DFT results

We ran r²SCAN+rVV10 on trigonal Mo1 S10 Sn4 (P-3m1) and found that its density of states within about 0.4 eV of the Fermi level is 0.204 states/eV per atom.

When rhombohedral Al4 Nb3 Ru8 Ti1 (R-3m) ((0001)-plane biaxial strain: +2.4%) is calculated with GGA-PBEsol, the density of states within about 0.4 eV of the Fermi level is 0.275 states/eV per atom, the energy relative to the unstrained cell is 20.09 meV/atom and the mean in-plane stress, positive in tension is 9.514 GPa.

We ran GGA-PBEsol on tetragonal Lu1 Ni4 P2 (P42/mnm) (+1.5% equibiaxial strain in (100), other strain components zero) and found that its density of states within about 0.4 eV of the Fermi level is 0.698 states/eV per atom, its energy relative to the unstrained cell is 7.364 meV/atom and its mean in-plane stress, positive in tension is 6.189 GPa.

We ran GGA-PBE on monoclinic Al2 Ga4 N3 P3 (Cm) (-4.5% equibiaxial strain in (100), other strain components zero) and found that its density of states within about 0.4 eV of the Fermi level is 0.029 states/eV per atom.

We ran GGA-PBEsol on V10Sn3Si3 (P-62m) (-3.6% biaxial strain in the (10-10) plane, other dimensions held) and found that its density of states within about 0.4 eV of the Fermi level is 0.826 states/eV per atom, its energy relative to the unstrained cell is 49.46 meV/atom and its mean in-plane stress, positive in tension is -15.93 GPa.

When orthorhombic Nb5 Ru7 Ta1 Ti1 (Amm2) (under uniaxial strain of +2% in the [100] direction, other dimensions fixed) is calculated with GGA-PBE, the density of states within about 0.4 eV of the Fermi level is 0.892 states/eV per atom and the uniaxial stress, positive in tension is 6.960 GPa.

We ran GGA-PBE on trigonal Co4 Nb1 Ta1 (P-3m1) (+2% equibiaxial strain in (0001), other strain components zero) and found that its density of states within about 0.4 eV of the Fermi level is 1.518 states/eV per atom, its spin polarisation near the Fermi level is -12.02 %, its largest spin moment on one atom is 1.126 μB and its mean in-plane stress, positive in tension is 9.267 GPa.

When trigonal Se8 Sn1 Ti2 V1 (P-3m1) ((0001)-plane biaxial strain: -1.2%) is calculated with PBE+D3(BJ), the density of states within about 0.4 eV of the Fermi level is 0.411 states/eV per atom, the spin polarisation near the Fermi level is 30.02 %, the largest spin moment on one atom is 1.184 μB, the energy relative to the unstrained cell is 2.634 meV/atom and the mean in-plane stress, positive in tension is -1.628 GPa.

We ran GGA-PBE on orthorhombic Co1 Ni4 Si10 (Immm) ((100)-plane biaxial strain: -3%) and found that its density of states within about 0.4 eV of the Fermi level is 0.223 states/eV per atom, its energy relative to the unstrained cell is 19.66 meV/atom and its mean in-plane stress, positive in tension is -8.466 GPa.

We ran AM05 on orthorhombic Mo3 Ta1 (Pmma) and found that its density of states within about 0.4 eV of the Fermi level is 0.494 states/eV per atom.

When Zr2Fe3Ge (P63/mmc) (-2.4% biaxial strain in the (0001) plane) is calculated with r²SCAN, the density of states within about 0.4 eV of the Fermi level is 0.457 states/eV per atom, the spin polarisation near the Fermi level is 3.09 %, the largest spin moment on one atom is 2.186 μB, the energy relative to the unstrained cell is 19.34 meV/atom and the mean in-plane stress, positive in tension is -8.974 GPa.

We ran GGA-PBEsol on rhombohedral N7 Nb1 Ti2 Zr4 (R-3m) ((0001)-plane biaxial strain: +1%) and found that its density of states within about 0.4 eV of the Fermi level is 0.396 states/eV per atom.